At the GGA-PBEsol level, a neutral missing W atom (site 2 of 2) in Nb3W4 [R3, No. 146] (35 atoms per supercell) shows a density of states within about 0.4 eV of the Fermi level of 0.692 states/eV per atom.
At the r2SCAN+SOC level, a neutral native C interstitial in Ta4WC2N3 [P3m1, No. 156] (40 atoms per supercell) (remark: doubtful: the average over energy may be far from the value at the Fermi level itself, and can even change the other way) shows a density of states within about 0.4 eV of the Fermi level of 0.241 states/eV per atom.
According to GGA-PBEsol, Ge incorporated on the Pt sublattice in Pt3In2 [P63/mmc, No. 194] (1/24 substitution) has a density of states within about 0.4 eV of the Fermi level of 0.279 states/eV per atom.
According to r2SCAN meta-GGA, Cr incorporated on the vanadium sublattice in MgV2O4 [I41/amd, No. 141] (1/8 substitution) (remark: doubtful: the cells may differ in a second way, such as a distortion that only some of them made, so their differences needn't come from the stated change) has a density of states within about 0.4 eV of the Fermi level of 0.182 states/eV per atom.
At the HISS level, Ni incorporated on the Rh sublattice in ScHfRhZn [F-43m, No. 216] (1/8 substitution) shows a density of states within about 0.4 eV of the Fermi level of 0.391 states/eV per atom.
At the r2SCAN meta-GGA level, Au substituting for Co (next to 4 Al, 4 Co and 4 Ta) in TaNbCo3Al3 [P4mm] (1 in 12) shows a density of states within about 0.4 eV of the Fermi level of 0.587 states/eV per atom, a spin polarisation near the Fermi level of -8.46 %, a net spin moment of the cell of 12.77 μB and a largest spin moment on one atom of 1.565 μB.
At the DFT-LDA level, Ga incorporated on the Al sublattice in NiAl [I41/amd, No. 141] (1/18 substitution) shows a density of states within about 0.4 eV of the Fermi level of 0.276 states/eV per atom.
At the HSE06 hybrid DFT level, a neutral missing O atom (next to 2 Nb and 1 V) in VNbO4 [Pmma, No. 51] (24 atoms per supercell) shows a density of states within about 0.4 eV of the Fermi level of 0.116 states/eV per atom, a spin polarisation near the Fermi level of 11.70 %, a net spin moment of the cell of 6 μB and a largest spin moment on one atom of 1.391 μB.
According to vdW-DF3-opt2, As incorporated on the Si sublattice (site 6 of 8) in Mo2Co2Ni3Si8 [R3m, No. 160] (1/24 substitution) has a density of states within about 0.4 eV of the Fermi level of 0.461 states/eV per atom.
At the N12 level, La6IrRhO14 [C2/m, No. 12] shows a density of states within about 0.4 eV of the Fermi level of 0.601 states/eV per atom, a spin polarisation near the Fermi level of -2.92 % and a largest spin moment on one atom of 0.085 μB.
At the DFT-LDA level, a neutral Si-on-Ge antisite in Co2Ni2GeSi3 [Pm, No. 6] (32 atoms per supercell) shows a density of states within about 0.4 eV of the Fermi level of 0.363 states/eV per atom.
According to r2SCAN meta-GGA, SrAg3Ga2 [C2/m, No. 12] has a density of states within about 0.4 eV of the Fermi level of 0.423 states/eV per atom.
At the HISS level, TbNi4Au [F-43m] shows a density of states within about 0.4 eV of the Fermi level of 0.450 states/eV per atom, a spin polarisation near the Fermi level of -45.40 % and a largest spin moment on one atom of 6.284 μB.
At the r2SCAN meta-GGA level, a neutral missing Ga atom (next to 7 Ga, 2 Ni and 2 Sc) in Sc2CoNiGa10 [P4/mmm, No. 123] (28 atoms per supercell) shows a density of states within about 0.4 eV of the Fermi level of 0.310 states/eV per atom.
According to EV93, ScTiCu4In2 [P4/mmm, No. 123] has a density of states within about 0.4 eV of the Fermi level of 0.635 states/eV per atom.
At the HSE06 hybrid DFT level, TaV5W6 [Immm] shows a density of states within about 0.4 eV of the Fermi level of 0.718 states/eV per atom.